{"compound": "YScAl4N6", "space_group": "Cm", "system": "+1.5% biaxial strain in the (001) plane, other dimensions held", "method": "r2SCAN", "directionally averaged hole effective mass (harmonic mean) [m₀]": 0.497, "E_strain [meV/atom]": 6.809, "⟨σ∥⟩ (tension positive) [GPa]": 7.264}